Within DFT (LDA), the neutral Sc(Ga) defect in ScTi2Ga4 (I4/mmm, no. 139) (28 atoms per supercell) is found to have a density of states N(E) averaged over approximately EF ± 0.4 eV of 0.859 states/eV per atom.
Within DFT (r2SCAN), InGeI3 (Cmcm) is found to have a lattice parameter a of 4.391 Å, a b of 14.74 Å and a c of 11.40 Å.
Within DFT-PBEsol, the (110) facet of Fe2CoPtNi2 (P4mm, no. 99) (thickness t = 7.3 Å) is found to have a nearest-neighbor distance averaged over all atoms of 2.425 Å, a distance between the top and bottom atomic planes of the slab of 5.692 Å and a shortest interatomic distance of 2.380 Å.
The neutral Cl(i) defect in Tl2MnGeCl6 (R-3, no. 148) (relative to the pure elements, supercell of 30 atoms) was studied in vdW-DF2 (remark: not the ground state; doubtful: it includes the strain energy of another functional's geometry), where its E_form equals 0.8 eV.
Within AM05, RbAgC2 (P4/mmm) is found to have a V/N of 27 A^3/atom.
Within DFT-PBEsol, the La(Hf) defect in Hf3Zn3N (Fd-3m, no. 227) (substitution level 1/12) is found to have a density of states N(E) averaged over approximately EF ± 0.4 eV of 0.580 states/eV per atom.
Within DFT (LDA), Nb2W5C7 (P-6m2) is found to have a density of states N(E) averaged over approximately EF ± 0.4 eV of 0.343 states/eV per atom.
A (100)-oriented slab of CsRbCaCl4 (thickness ≈ 8 Å, Cd substituted for the outermost Ca) was studied in hybrid DFT (HSE06), where its theoretical band gap equals 4.4 eV.
Within DFT-PBEsol, Zn substituting for Pd in HfPd (Cmcm) (1 in 12) is found to have a density of states N(E) averaged over approximately EF ± 0.4 eV of 0.786 states/eV per atom.
The (110) facet of Ta3In (P4/mmm, no. 123) (thickness t = 9.6 Å) was studied in SG4, where its vacuum work function equals 4.7 eV.
Within PBEsol+DMFT, the (100) facet of ScNiAlN (P4/nmm, no. 129) (thickness t = 8.3 Å) is found to have a max. long-lived d moment (PM state) of 0.184 μB, a largest unscreened (instantaneous) d-shell local moment of 0.966 μB and a quasiparticle mass enhancement of 1.298.
The (110) facet of Rh3Co7 (Amm2, no. 38) (thickness t = 3.9 Å) was studied in DFT-PBEsol, where its density of states N(E) averaged over approximately EF ± 0.2 eV equals 1.183 states/eV per atom, its spin polarisation of the electronic states near the Fermi level equals -50.45 % and its largest local spin magnetic moment μ_spin equals 2.026 μB.
Within PBEsol+D3, the (0001) facet of gallium monophosphide (GaP) (R-3m, no. 166) (thickness t = 19.1 Å) (remark: doubtful: it includes the strain energy of another functional's geometry) is found to have a γ_surf of 1.9 J/m2. Experimentally, GaP (F-43m) has a surface energy of 2 J/m² (single crystal, (111) face, indentation bend fracture).
The (010) surface of MgHgS2 (Pmc21) (14.0 Å film) was studied in HSEsol, where its electron affinity (EA) equals 4.5 eV.
Within BEEF-vdW, the As(Se) defect (site 3 of 4) in TaMo3S4Se4 (P1, no. 1) (substitution level 1/8) (remark: doubtful: it includes the strain energy of another functional's geometry) is found to have a substitutional energy of 1.4 eV.
Within r2SCAN+D3(BJ)-ATM, Ir substituting for V in WV2O6 (P42/mnm) (1 in 8) is found to have a density of states N(E) averaged over approximately EF ± 0.4 eV of 0.288 states/eV per atom, a spin polarisation of the electronic states near the Fermi level of 96.11 %, a total magnetization of the cell of 14 μB and a largest local spin magnetic moment μ_spin of 1.604 μB.
Within PET-OMAD-S (machine-learned potential), Mg5AuZn2 (I4/mcm, no. 140) is found to have an enthalpy of formation of -0.2 eV per atom.
C substituting for N in LaNiSiN (P4/nmm) (1 in 8) was studied in SCAN+rVV10, where its density of states N(E) averaged over approximately EF ± 0.4 eV equals 0.444 states/eV per atom.
Within r2SCAN+rVV10, the F(O) defect (3-fold site) in SrCu2O3 (Cmmm, no. 65) (substitution level 1/18) is found to have a density of states N(E) averaged over approximately EF ± 0.4 eV of 0.305 states/eV per atom.
Within r2SCAN-L, L21 UNi2In is found to have a density of states N(E) averaged over approximately EF ± 0.4 eV of 1.569 states/eV per atom.
Within hybrid DFT (HSE06), a neutral Ge-on-Zn antisite in Au4ZnGe (Fddd) (36-atom cell) is found to have a density of states N(E) averaged over approximately EF ± 0.4 eV of 0.302 states/eV per atom.
Within DFT-PBEsol, Zr5GaIn2 (I4/mcm, no. 140) is found to have a V/N of 21 A^3/atom.
Within WC, Cd5Hg7S12 (Pm, no. 6) (remark: doubtful: it includes the strain energy of another functional's geometry) is found to have an enthalpy of formation of -0.4 eV per atom.
The W(Hf) defect in dihafnium silicide (Hf2Si) (I4/mcm, no. 140) (substitution level 1/16) was studied in optB88-vdW, where its density of states N(E) averaged over approximately EF ± 0.4 eV equals 0.437 states/eV per atom.
The Pb(Ga) defect in La5Ru3Ga2 (I213, no. 199) (substitution level 1/8) was studied in hybrid DFT (HSE06) (remark: doubtful), where its substitutional energy equals 0.4 eV.
Within r2SCAN+SOC, the neutral V(Si) defect in LaAuSi (P63/mmc, no. 194) (relative to the pure elements, supercell of 24 atoms) (remark: doubtful: it includes the strain energy of another functional's geometry) is found to have an E_form of 2.1 eV.
Within DFT-PBEsol, the Si(Sb) defect in Hf5CuSb3 (P63/mcm, no. 193) (substitution level 1/12) is found to have a density of states N(E) averaged over approximately EF ± 0.4 eV of 0.560 states/eV per atom.
Within GAM, HfTiSnS6 (Cm, no. 8) (remark: doubtful: it includes the strain energy of another functional's geometry) is found to have an enthalpy of formation of -0.7 eV per atom.
Within DFT-PBEsol, the (010) facet of InGaS2Se (Cm, no. 8) (thickness t = 7.6 Å) is found to have an ionization potential of 6.2 eV.
Within DFT-PBEsol, the Mg(In) defect (site 3 of 4) in In4Ga4P7As (Cm, no. 8) (x_Mg = 25%) is found to have a theoretical largest gap near EF of 0.623 eV and a theoretical E_LUMO − E_HOMO of 0.000 eV.
A (001) film of Y2O3 (about 13 Å thick, with Sc for the outermost Y) was studied in v2-sregTM, where its electron affinity (EA) equals 2.1 eV.
The Cd(In) defect in Mg6LaIn2 (P4/mmm, no. 123) (substitution level 1/8) was studied in DFT (r2SCAN), where its density of states N(E) averaged over approximately EF ± 0.4 eV equals 0.379 states/eV per atom.